First-principles data

Calculations on the 193Ir Mössbauer spectrum of orthorhombic Ti5Ir6Al (space group Immm) with r²SCAN yield a mean isomer shift against Ir metal of 1.01 mm/s.
With r²SCAN+U, we obtain for Rb5Ce2Cl12 (space group C2/m) a formation energy of -2.3 eV per atom.
With r²SCAN, we obtain for orthorhombic Ni3Ir2Ga3 (space group Cmmm) a log moment slope with log volume of 4.75 and a hydrostatic bulk modulus of 215 GPa.
Calculations on orthorhombic Ti2VMo3 (space group Cmmm) with r²SCAN yield a width of hyperbolic range of 0.00 eV and a mean interband ε2 from 800 to 2500 nm of 36.
With r²SCAN, we obtain for tetragonal Sr2Cu4SnGe3 (space group P-4m2) a volume of 19 Å³ per atom.
Calculations on monoclinic LiPbGdSe3 (space group C2/m) with r²SCAN+rVV10 shifted to the HSE06 gap yield a refractive index at long wavelengths of 2.91, an electronic permittivity of 8.45, a refractive index at 589 nm of 3.32, a birefringence at long wavelengths of 0.194, a birefringence at 589 nm of 0.421 and an onset of direct absorption at 1 per μm of 2.44 eV.
Calculations on hexagonal TaNbSe4 (space group P-6m2) with r²SCAN+rVV10 yield a formation energy of -1.0 eV per atom.
Calculations on rhombohedral CdNpF6 (space group R-3) with r²SCAN yield a volume of 18 Å³ per atom.
With r²SCAN, we obtain for orthorhombic Ca2NiCu (space group Amm2) a nearest neighbours (Ni–Cu) of 2.36 Å, a nearest neighbours (Ca–Ni) of 2.94 Å and a nearest neighbours (Ca–Cu) of 2.95 Å.
Calculations on cubic Ti4P3 (space group I-43d) with r²SCAN yield a plasma frequency of 2.98 eV, a rms Fermi velocity of 2.92 ×10⁵ m/s and a resistivity times mean free path of 17.1 ×10⁻¹⁶ Ω m².
Calculations on tetragonal SrCaCl2F2 (space group P4/nmm) with r²SCAN yield a hole mass (in the ab plane) of 2.6 m_e.
Calculations on tetragonal LiPdPtGa (space group I-4m2) with r²SCAN yield a field gradient Vzz (Li) of -0.04 ×10²¹ V/m², a field gradient's asymmetry (Li) of 0.00, a quadrupole coupling size (Li) of 0.041 MHz, a highest NQR line (Li) of 0.020 MHz, a field gradient Vzz (Pd) of 4.76 ×10²¹ V/m² and a field gradient's asymmetry (Pd) of 0.00.
Calculations on trigonal RbTlPaBr6 (space group P-31c) with r²SCAN+rVV10 yield an energy above hull of 53 meV/atom, a cohesive energy of 3.70 eV/atom, a density of 4.63 g/cm³ and a formation energy with spin-orbit coupling of -1.573 eV/atom.
With r²SCAN, we obtain for orthorhombic LiTmSiO4 (space group Pnma) a hole mass (along b) of 1.4 m_e and a hole mass (along c) of 11 m_e.
Calculations on monoclinic Ba6RhAu (space group C2/m) with r²SCAN+rVV10 yield a resistivity times mean free path along worst axis of 64.9 ×10⁻¹⁶ Ω m².
Calculations on hexagonal Ba3ZrRu2O9 (space group P63/mmc) with r²SCAN yield an electrons per atom (filled shells, O 2p) of 5.0 and a band centre from the Fermi level (filled shells, O 2p) of -3.96 eV.